First-principles data

Task: estimate the B3LYP-D4/C-PCM result for the first transition state in the aqueous cleavage of the Si-N bond of Si(OH)3-NH2 (a cluster model of silicon nitride) by HF with H3O⁺ (3 further explicit waters, etchant at 1 mol/L, its parts already together, associative path; at this point: Si-F forms and H transfer).
Answer: Si-N bond distance (bond to the leaving group) 1.847 angstrom, imaginary frequency magnitude 114 cm⁻¹, length of the forming Si–F bond 2.477 angstrom and angle between the incoming and leaving groups at the reaction center 171 °

Q: What does LAK on r²SCAN geometries give for an O atom (bonded to 1 In, 1 Ga and 2 Zn at 1.88 to 2.42 Å) in amorphous InGaZnO4 of low density (4.75 g/cm³) (defect-free, quenched sample 2) (remark: such values missed their lab check; a learned potential made the glass)?
A: The C_Q(¹⁷O) is 2.42 MHz.